Calculated properties

## S_Si–H near the interface of HfO2/SiO2 on Si0.75Ge0.25(001) biaxially strained to Si, 2.5 Å into the Si0.75Ge0.25 from interface 1, its upper (001) face against SiO2
DFT-r2SCAN results
remark: one site in one model; one charge is only metastable; includes a wider rearrangement of the stack; the same calculation in HSE06 missed its lab check
ε(0/-1) − E_VBM, Si0.75Ge0.25: 0.67 eV